1. overlayer of F atoms on the mixed Mo/Si termination of tetragonal MoSi$_{2}$(110), surface cell area 1.25 nm²: rev-vdW-DF2 work function at an adsorbate density of 8.0 nm⁻² 6.17 eV, mean net charge per adsorbate from Bader analysis, coverage 8.0 per nm² -0.82 e, work function at an adsorbate density of 15.2 nm⁻² 7.37 eV, mean net charge per adsorbate from Bader analysis, coverage 15.2 per nm² -0.75 e
2. layer of O atoms adsorbed on Sc/Si-terminated ScSi(010) (lattice constants c < a < b), surface cell area 1.16 nm²: rev-vdW-DF2 (remark: the program warned about an electronic state) work function at an adsorbate density of 0.9 nm⁻² 3.34 eV, mean net charge per adsorbate from Bader analysis, coverage 0.9 per nm² -1.22 e
3. clean Pnma-NiSi(010) (shortest cell edge along b), 1.13 nm² surface cell: r2SCAN+rVV10 work function 4.78 eV
4. H adatom layer on HfN(100) terminated by both Hf and N atoms, surface cell area 1.03 nm²: rev-vdW-DF2 (remark: lies above a mixture of thinner and denser layers in rev-vdW-DF2; the program warned about an electronic state) work function at an adsorbate density of 7.8 nm⁻² 4.66 eV, mean net charge per adsorbate from Bader analysis, coverage 7.8 per nm² -0.52 e
5. coherently strained Ti film on bare ZrN(100), 3 atomic layers thick: r2SCAN+rVV10 work function Φ 3.34 eV, shortest interfacial bond length to substrate N 2.06 angstrom, abs(μ$_{spin}$) per atom (Hirshfeld, top layer) 0.00 μB, d-band centre of the outermost atomic layer, referenced to the Fermi energy 1.14 eV
6. one W atom on free-standing graphene with a four-atom hole (one C and its three neighbours), where it lands, in a periodic sheet of 68 atoms: r2SCAN+rVV10 work function of the face carrying the atom 4.79 eV
7. adlayer of dmbd on Ru(10-15), 1.69 nm² cell, dmbd: 2,3-dimethylbutadiene: rev-vdW-DF2 work function at an adsorbate density of 0.6 nm⁻² 4.46 eV, mean net charge per adsorbate from Bader analysis, coverage 0.6 per nm² -0.36 e, work function at an adsorbate density of 1.2 nm⁻² 4.11 eV, mean net charge per adsorbate from Bader analysis, coverage 1.2 per nm² -0.41 e, work function at an adsorbate density of 1.8 nm⁻² 3.95 eV, mean net charge per adsorbate from Bader analysis, coverage 1.8 per nm² -0.40 e
8. initially bare Al(100), after adsorbing 0.8 F per nm², 1.27 nm² cell: r2SCAN+rVV10 (remark: this method missed its lab check on level shifts) work function 4.42 eV, change in surface work function compared with the surface before modification 0.00 eV